Calculated properties

bare β-Ga2O3(010), ligand transfer O* + Hacnac → O-H* + acnac* (acnac = 4-iminopent-2-en-2-olate), which hands acnac to a top Ga atom (originally bonded to 3 O), 1.37 nm² cell | r2SCAN+rVV10 (remark: the surface is metastable, as it has a lower form) | equilibrium length of the newly formed O-Ga bond in the optimized product structure 1.84 angstrom | equilibrium length of the newly formed H-O bond in the optimized product structure 0.98 angstrom